DFT results

Formula & Case & Theory & Result \\
\hline
a 3-atom Mo cluster on bare RuAl(110) & lowest flat-lying form & PBEsol & shortest Mo-Mo distance within the cluster 2.32 Å; shortest distance to a surface Ru atom 2.38 Å; net Bader charge on the cluster 0.02 e; net Hirshfeld spin moment on the cluster 0.0 μB; adhesion energy against the free cluster frozen in this shape (positive if bound) 11.45 eV \\
3-atom Mo cluster on the Mo(110) surface & lowest-energy structure lying parallel to the surface & r2SCAN+rVV10 & shortest Mo-Mo distance within the cluster 2.59 Å; shortest distance to a surface Mo atom 2.41 Å; net Bader charge on the cluster -0.32 e; net Hirshfeld spin moment on the cluster 0.0 μB; adhesion energy against the free cluster frozen in this shape (positive if bound) 12.14 eV \\